Computed values

formula & space group & system & experimental value & functional & remark & effective mass of electrons [m_0] \\
\hline
CFN & P4/nmm & - & - & OFR2 & - & 0.75 \\
CdAlAsTe & R3m & - & - & r2SCAN & - & 0.10 \\
CH$_{7}$P$_{7}$Se$_{4}$ & Pc & - & - & EV93 & - & 2.02 \\
ordered AlAs$_{0.875}$Sb$_{0.125}$ & I-42m & - & - & SOGGA & - & 0.30 \\
brannerite-type ZnV$_{2}$O$_{6}$ & C2/m & -2% uniaxial strain along [001] & - & HSE06 & doubtful & 1.51 \\
Cs2AuBi & Cmcm & -3% biaxial strain in the (100) plane & - & GAM & - & 0.19 \\
Au2N2C2SO & Pm & on the lattice of Ag2N2C2SO & - & TASK & - & 0.75 \\
NaPuCO5 & P63/mmc & +3.6% biaxial strain in the (11-20) plane, other dimensions held & - & PBEsol & - & 4.93 \\
Hg$_{3}$PI$_{3}$ & Pm & on the lattice of Hg3AsI3 & - & r2SCAN & - & 0.11 \\
C$_{10}$H$_{12}$N$_{2}$O$_{8}$S$_{2}$ & P-1 & -2% biaxial strain in the (001) plane & - & rVV10 & doubtful & 3.84 \\
LiCa$_{2}$AgCl$_{6}$ & R3 & - & - & optPBE-vdW & - & 0.55 \\
BiO2 & C2/c & +3% biaxial strain in the (001) plane & - & r2SCAN & - & 0.72 \\
ordered MoSe$_{1.5}$Te$_{0.5}$ & R3m & - & - & r²SCAN+rVV10 & - & 0.69 \\
Al$_{2}$GaPAs$_{2}$ & Imm2 & +4.5% shear strain between [100] and [001] & - & PBEsol & doubtful: the differences between the cells may be largely numerical noise or rounding & 0.32 \\
Al$_{7}$PSb$_{6}$ & I-4m2 & - & - & r2SCAN & - & 0.27 \\
ordered Rb$_{0.4}$Na$_{0.6}$Br & C2/m & +1% uniaxial strain along [001], other dimensions held & - & PBEsol & - & 0.34 \\
Na$_{2}$InAlS$_{4}$ & I-4 & - & - & LDA+SOC & - & 0.29 \\
C$_{10}$H$_{10}$O$_{2}$S$_{2}$ & C2/c & - & - & HSE06+D3 & - & 2.59 \\
BiBr$_{3}$ & R-3 & - & - & HLE17 & - & 1.04 \\
CuMgAlSe3 & Cm & - & - & AM05 & - & 0.14 \\
15R-ZnS & - & - & ZnS (hexagonal (C6v)): electron mass = 0.28 m_e (single crystal) & TPSS & - & 0.18 \\
FrRb$_{2}$VTe$_{4}$ & I-42m & - & - & LAK & - & 0.99 \\
C$_{8}$H$_{5}$ClN$_{4}$ & P-1 & at 3 GPa & - & r²SCAN+D3(BJ)-ATM & - & 1.33 \\
Na$_{2}$AlGaSSe$_{3}$ & P1 & - & - & WC & - & 0.24 \\